We ran PBEsol+DMFT on the (100) surface of TiPt7 (I4/mmm) (5.8 Å film) and found that its largest lasting moment of a d shell in the paramagnet is 0.055 μB, its largest instantaneous moment of a d shell is 1.552 μB and its mass enhancement of the quasiparticles is 1.011.
We ran PBEsol+DMFT on the (11-20) face of strontium iridium cobalt oxide SrIrCoO6 (No. 149) (film thickness 5.1 Å) and found that its largest lasting moment of a d shell in the paramagnet is 0.030 μB and its largest instantaneous moment of a d shell is 1.186 μB.
We ran PBEsol+DMFT on rhodium at the zinc position (RhZn) (site 2 of 2) in 4H-zinc sulfide (No. 186) (1/16 substitution) and found that its largest lasting moment of a d shell in the paramagnet is 2.261 μB and its largest instantaneous moment of a d shell is 2.385 μB.
We ran PBEsol+DMFT on platinum at the nickel position (PtNi) in zirconium nickel phosphide Zr4NiP (No. 124) (25% Pt-doped) and found that its largest lasting moment of a d shell in the paramagnet is 0.045 μB and its largest instantaneous moment of a d shell is 1.055 μB.
We ran PBEsol+DMFT on an ultrathin sheet of CoC4N2H8O4 (No. 12) (1L) and found that its largest lasting moment of a d shell in the paramagnet is 2.867 μB and its largest instantaneous moment of a d shell is 2.893 μB.
We ran PBEsol+DMFT on the magnesium rhodium zinc germanide MgRh4Zn2Ge (No. 123) and found that its largest lasting moment of a d shell in the paramagnet is 0.034 μB, its largest instantaneous moment of a d shell is 1.083 μB and its mass enhancement of the quasiparticles is 1.117.
When the (1 0 0) face of lanthanum cobalt nickel phosphide LaCoNiP2 (No. 119) (film thickness 7.6 Å) is calculated with PBEsol+DMFT, the largest lasting moment of a d shell in the paramagnet is 0.304 μB, the largest instantaneous moment of a d shell is 1.420 μB and the mass enhancement of the quasiparticles is 1.282.
When the platinum nickel sulfide PtNiS4 (No. 10) is calculated with PBEsol+DMFT, the largest lasting moment of a d shell in the paramagnet is 0.118 μB, the largest instantaneous moment of a d shell is 1.119 μB and the mass enhancement of the quasiparticles is 1.129.
We ran PBEsol+DMFT on a neutral Sr vacancy in LiSr2RuO6 (Fm-3m) (40-atom cell) and found that its largest lasting moment of a d shell in the paramagnet is 0.246 μB and its largest instantaneous moment of a d shell is 1.710 μB.
When a (100)-oriented slab of La-Pd-Ga-Al compound LaPdGaAl2 (~9 Å thick ({100} of the parent tetragonal lattice), outermost Al replaced by In) is calculated with PBEsol+DMFT, the largest lasting moment of a d shell in the paramagnet is 0.013 μB, the largest instantaneous moment of a d shell is 0.700 μB and the mass enhancement of the quasiparticles is 1.002.
When D03 triiron silicide is calculated with PBEsol+DMFT, the largest lasting moment of a d shell in the paramagnet is 2.303 μB and the largest instantaneous moment of a d shell is 2.580 μB.
We ran PBEsol+DMFT on alpha-Sr2VO4 (No. 139) and found that its largest lasting moment of a d shell in the paramagnet is 0.694 μB and its largest instantaneous moment of a d shell is 1.575 μB.
We ran PBEsol+DMFT on ZrMnP (Pnma) and found that its largest lasting moment of a d shell in the paramagnet is 1.635 μB and its largest instantaneous moment of a d shell is 2.437 μB.
We ran PBEsol+DMFT on the calcium iron nitride Ca3FeN3 (No. 176) and found that its largest lasting moment of a d shell in the paramagnet is 2.539 μB and its largest instantaneous moment of a d shell is 2.844 μB.
When iridium at the rhodium position (IrRh) in manganese rhodium silicide MnRhSi (No. 62) (1/8 substitution) is calculated with PBEsol+DMFT, the largest lasting moment of a d shell in the paramagnet is 3.464 μB and the largest instantaneous moment of a d shell is 3.630 μB.
We ran PBEsol+DMFT on selenium at the tellurium position (SeTe) in MnTe (manganese telluride) (No. 119) (1/16 substitution) and found that its largest lasting moment of a d shell in the paramagnet is 4.753 μB and its largest instantaneous moment of a d shell is 4.778 μB.
When the (10-11) face of lanthanum manganese tin germanide LaMn6Sn4Ge2 (No. 191) (film thickness 4.1 Å) is calculated with PBEsol+DMFT, the largest lasting moment of a d shell in the paramagnet is 3.472 μB and the largest instantaneous moment of a d shell is 3.636 μB.
When Ca2Co4Ge3P (No. 99) is calculated with PBEsol+DMFT, the largest lasting moment of a d shell in the paramagnet is 0.261 μB and the largest instantaneous moment of a d shell is 1.395 μB.
When lead at the antimony position (PbSb) in cobalt zinc antimonide CoZnSb (No. 216) (1/8 substitution) is calculated with PBEsol+DMFT, the largest lasting moment of a d shell in the paramagnet is 0.212 μB and the largest instantaneous moment of a d shell is 1.338 μB.
When a neutral Fe-on-As antisite in Fe3As (Pm-3n) (32-atom cell) is calculated with PBEsol+DMFT, the largest lasting moment of a d shell in the paramagnet is 1.869 μB and the largest instantaneous moment of a d shell is 2.396 μB.
When the potassium manganese mercury chloride K2MnHgCl6 (No. 2) is calculated with PBEsol+DMFT (remark: not the ground state), the largest lasting moment of a d shell in the paramagnet is 4.834 μB and the largest instantaneous moment of a d shell is 4.851 μB.
We ran PBEsol+DMFT on Ru3Rh5 (Pmm2) and found that its largest lasting moment of a d shell in the paramagnet is 0.144 μB, its largest instantaneous moment of a d shell is 1.617 μB and its mass enhancement of the quasiparticles is 1.219.
We ran PBEsol+DMFT on the titanium vanadium tin sulfide TiVSn2S8 (No. 10) and found that its largest lasting moment of a d shell in the paramagnet is 0.882 μB, its largest instantaneous moment of a d shell is 1.868 μB and its mass enhancement of the quasiparticles is 1.723.
When a (100)-oriented slab of Pt-Ni compound Pt3Ni (approximately 8 Å thick, with W on the outermost Ni sites) is calculated with PBEsol+DMFT, the largest lasting moment of a d shell in the paramagnet is 0.320 μB, the largest instantaneous moment of a d shell is 1.046 μB and the mass enhancement of the quasiparticles is 1.227.
When FeCo2Ni (R3m) is calculated with PBEsol+DMFT, the largest lasting moment of a d shell in the paramagnet is 1.564 μB, the largest instantaneous moment of a d shell is 2.280 μB and the mass enhancement of the quasiparticles is 2.441.
When a neutral indium monovacancy (VIn) (site 1 of 2) in Cr-Au-In compound CrAu12In3 (No. 123) (calculated in a cell of 32 atoms) is calculated with PBEsol+DMFT, the largest lasting moment of a d shell in the paramagnet is 4.541 μB and the largest instantaneous moment of a d shell is 4.596 μB.
We ran PBEsol+DMFT on a neutral hafnium monovacancy (VHf) (15-fold site) in hafnium manganese antimonide Hf5MnSb2 (No. 15) (calculated in a cell of 32 atoms) and found that its largest lasting moment of a d shell in the paramagnet is 0.636 μB and its largest instantaneous moment of a d shell is 2.087 μB.
When Nb3CoSb (P21/m) is calculated with PBEsol+DMFT, the largest lasting moment of a d shell in the paramagnet is 0.147 μB, the largest instantaneous moment of a d shell is 1.766 μB and the mass enhancement of the quasiparticles is 1.182.
When hafnium at the strontium position (HfSr) (9-fold site) in Ruddlesden–Popper Sr3Ti2O7 (No. 139) (8.33% Hf-doped) is calculated with PBEsol+DMFT, the largest lasting moment of a d shell in the paramagnet is 0.058 μB and the largest instantaneous moment of a d shell is 1.161 μB.
When the (1 0 0) face of yttrium vanadium germanide YVGe (No. 129) (film thickness 9.6 Å) is calculated with PBEsol+DMFT, the largest lasting moment of a d shell in the paramagnet is 0.906 μB, the largest instantaneous moment of a d shell is 2.204 μB and the mass enhancement of the quasiparticles is 1.323.
When iron at the manganese position (FeMn) (site 2 of 3) in manganese tungsten oxide Mn3WO6 (No. 146) (1/12 substitution) is calculated with PBEsol+DMFT, the largest lasting moment of a d shell in the paramagnet is 4.823 μB and the largest instantaneous moment of a d shell is 4.841 μB.
We ran PBEsol+DMFT on the barium copper bismuth oxide Ba2Cu3BiO6 (No. 123) and found that its largest lasting moment of a d shell in the paramagnet is 0.009 μB and its largest instantaneous moment of a d shell is 0.284 μB.